Calculated properties

Crystal	Symmetry	System	Method	Remark	Result
orthorhombic Nb3Pd	#65	-	BEEF-vdW	-	formation energy from the elements -0.2 eV atom⁻¹
triclinic WTeCl4	#2	-	r2SCAN+D3(BJ)	-	volume 28 Å3/atom
TlGaPBi	Cc	-	PBEsol+D3(BJ)	-	average DOS within approximately ±0.2 eV of the Fermi level 0.054 states/eV per atom
orthorhombic CaS3	#41	-	PBEsol+D3	-	formation energy from the elements -1.2 eV atom⁻¹
cubic W3Ru	#221	-	DFT (PBEsol)	-	formation energy from the elements 0.3 eV atom⁻¹
tetragonal RbKCaH4	#107	-	rev-vdW-DF2	-	formation energy from the elements -0.4 eV atom⁻¹
rhombohedral HfTiCN	#160	-	DFT (LDA)	-	average DOS within approximately ±0.2 eV of the Fermi level 0.313 states/eV per atom; average band velocity magnitude at EF 6.453 10⁵ m/s
trigonal La2Se3	#164	-	DFT (r2SCAN)	-	static dielectric constant 19
monoclinic HfSnO4	#11	-	sX-LDA	-	theoretical lowest direct bandgap 4.543 eV
trigonal BaRuNiO6	#149	-	DFT (PBEsol)	-	formation energy from the elements -1.4 eV atom⁻¹
trigonal MgPb2Se3	#164	-1.2% (0001) biaxial strain	DFT (PBEsol)	-	ΔE vs. the undeformed cell 1.984 meV per atom; half-trace of the in-plane stress tensor (compression negative) -1.018 GPa
trigonal ScAl5N6	#156	-	DFT (PBEsol)	-	conduction-band effective mass 0.96 m0
tetragonal ScAu4	#87	+2.4% uniaxial deformation along [110]	hybrid DFT (HSE06)	without LO-TO splitting	highest-frequency Γ mode without LO–TO splitting 219 cm-1
cubic V3Al	#223	-	rSCAN	-	formation energy from the elements -0.2 eV atom⁻¹
orthorhombic In2GaAs3	#44	-	vdW-DF3-opt2	-	volume 27 Å3/atom
orthorhombic Sc3NiCu2	#65	at 4 gigapascals	CHGNet 0.3.0 (machine-learned potential)	without LO-TO splitting	highest-frequency Γ mode without LO–TO splitting 179 cm-1
monoclinic GaAl3AsP2Sb	#8	-	r2SCAN+D3(BJ)	-	formation energy from the elements -0.5 eV atom⁻¹
tetragonal Sc3Pd2Ni	#123	-	SG4	-	average DOS within approximately ±0.2 eV of the Fermi level 0.622 states/eV per atom
Hf3ZrSe8	C2/m	-	DFT (PBEsol)	doubtful: it relaxed to a cell whose proportions differ from the given one's by over 8%	volume 25 Å3/atom
rhombohedral Cu2MoBr6	#148	-1.2% (0001) biaxial strain	r2SCAN+D3(BJ)	-	magnetization M 0.2 μB/atom
orthorhombic InGaP2	#65	-	optB88-vdW	-	volume 25 Å3/atom
LiHfPtAl	F-43m	on the lattice of LiHfPtIn	hybrid DFT (HSE06)	-	theoretical lowest direct bandgap 2.290 eV
rhombohedral Al7P2As5	#160	-	DFT (r2SCAN)	-	wavenumber of the lowest-lying optical phonon at the Brillouin zone centre (negative if imaginary) 44.71 cm-1; lattice thermal conductivity (κxx + κyy + κzz)/3 at room temperature 55.42 W/(m·K); lattice thermal conductivity κ⊥ (normal to c) at room temperature 62.86 W/(m·K); κL along the c axis at room temperature 40.54 W/(m·K); mean phonon thermal conductivity κph at room temperature, excluding phonon-isotope scattering 55.42 W/(m·K)
trigonal Ba2SrZn2	#164	-	vdW-DF3-opt2	-	formation energy from the elements -0.1 eV atom⁻¹